Computed values

DFT-HSE06 gives B3Be3F4NaO9Sr3 [R3m] a calculated minimum vertical gap between the valence and conduction bands of 6.80 eV and a bandgap calculated with spin–orbit coupling (SOC) of 6.77 eV.
DFT-r2SCAN gives AlFS [P4_2/mmc] an optical dielectric constant calculated with r2SCAN of 4.04.
DFT-HSE06 gives O63TeW16Zr8 [R3] a bandgap calculated with spin–orbit coupling (SOC) of 2.50 eV.
DFT-r2SCAN gives AsSYZr(110) [P4/nmm] a surface formation energy of 0.6 J m-2.
DFT-r2SCAN predicts that BaCuH(10-12) [P6_3/mmc] has an electron work function of 2.1 eV.
DFT-r2SCAN predicts that C6Ta2Y2Zr3 [R-3m] has a ρ_calc of 7.99 g cm⁻³, an atomisation energy per atom of 7.47 eV/atom and a DOS at EF of 0.33 per eV per atom.
DFT-r2SCAN predicts that Hg3MoTe2 [P-6m2] has a volume per atom of 28 A^3/atom.
DFT-r2SCAN predicts that Co3Cu2Pt [P-3m1] has a ρ_calc of 11.58 g cm⁻³, a decomposition energy ΔEd (compound minus competing phases) of 72 meV atom⁻¹, an atomisation energy per atom of 4.63 eV/atom and a DOS at EF of 0.48 per eV per atom.
r2SCAN+rVV10 gives Cs4Sn2Te7 [C2] a volume per atom of 46 A^3/atom.
DFT-r2SCAN gives CoFe2Pt [P4/mmm] a G-modulus of 85 GPa and a Young's modulus E of 224 GPa.
derived from HSE06, and from the study of a defect (r2SCAN, against HSE06's band edges) gives an aluminum-on-titanium substitution (Al_Ti) in LaO5TiY [Pnma] an impurity acceptor level depth, measured from the closest band edge of 1.15 eV.
DFT-HSE06 gives FeO6TiY2 [P2_1/c] a calculated minimum vertical gap between the valence and conduction bands of 2.60 eV and a bandgap calculated with spin–orbit coupling (SOC) of 2.45 eV.
DFT-HSE06 gives AuLaO2 [R-3m] a calculated minimum vertical gap between the valence and conduction bands of 3.82 eV and a bandgap calculated with spin–orbit coupling (SOC) of 3.44 eV.
DFT-HSE06 gives Al2TeO6 [P42/mnm] a calculated minimum vertical gap between the valence and conduction bands of 4.24 eV.
DFT-r2SCAN gives CeMgN6Zr3 [R3m] a G-modulus of 75 GPa and a Young's modulus E of 197 GPa.
DFT-r2SCAN predicts that In7O12Sc [C2/c] has a formation energy of -2.1 eV/atom.
DFT-r2SCAN predicts that C12Lu2Zr11 [P-3] has a G-modulus of 151 GPa and a Young's modulus E of 360 GPa.
HSEsol predicts that Cd2Nb2O7 [I-42d] has a net spin moment of 0.0 μB/atom.
DFT-r2SCAN predicts that BaCuGa(100) [C2/m] has an electron work function of 2.2 eV.
r2SCANh predicts that Ag8Ga6HgMg16PbS32 [P-42m] has a bandgap calculated with spin–orbit coupling (SOC) of 1.52 eV, a ρ_calc of 3.57 g cm⁻³ and a decomposition energy ΔEd (compound minus competing phases) of 37 meV atom⁻¹.
DFT-r2SCAN predicts that HNa2NdO4Si [I4/mcm] has a G-modulus of 53 GPa and a Young's modulus E of 132 GPa.
DFT-r2SCAN gives Be2C2Hf [P-3m1] a net spin moment of 0.0 μB/atom.
DFT-PBEsol predicts that N4Si3 [C2/m] has a formation energy of -1.1 eV/atom. Experimentally, N4Si3 (β, P63) has a formation enthalpy of -827.8 kJ/mol, or -1.226 eV/atom.
DFT-HSE06 gives BiKO3 [P-31c] a volume per atom of 17 A^3/atom.
DFT-r2SCAN predicts that full-Heusler MnPd2Sn(110) (remark: on (110), next to Mn and Pd) has a r²SCAN co-adsorption energy of adjacent H2S fragments of -1.47 eV.
DFT-r2SCAN gives Ag2NiO4Zn [C2/c] a formation energy of -0.9 eV/atom.
GW (G₀W₀@HSE06) gives In15IrO24 [R-3] (start: HSE06) a calculated band gap Eg of 1.7 eV.
DFT-r2SCAN gives KAcN2H2 [Cm] an optical dielectric constant calculated with r2SCAN of 4.15.
DFT-r2SCAN gives ZnMnO3 [R-3] a G-modulus of 63 GPa and a Young's modulus E of 172 GPa.
r2SCAN+rVV10 predicts that Bi7Se11 [R-3m] has a G-modulus of 13 GPa and a Young's modulus E of 36 GPa.
DFT-r2SCAN gives C2Hf3Zn [P6_3/mmc] (remark: the magnetic order is undecided) a highest magnetic moment on any atom of 0.05 μ_B, a magnetization of 0.06 T and a magnitude of the spin polarization at the Fermi level of 27 %.
r2SCAN+rVV10 predicts that InSe7Ta12V4 [P4mm] has a ρ_calc of 11.76 g cm⁻³, an atomisation energy per atom of 6.31 eV/atom and a DOS at EF of 0.475 per eV per atom.